First-principles data

The C-O pair (C_B–O_N) in zinc-blende boron nitride (q = +1, C3v) was studied in PBEsol at r2SCAN's lattice, where its interatomic distance d_C–N from the defect C, averaged over 3 adjacent N atoms equals 1.446 angstrom and its interatomic distance d_O–B from the defect O, averaged over 3 adjacent B atoms equals 1.537 angstrom.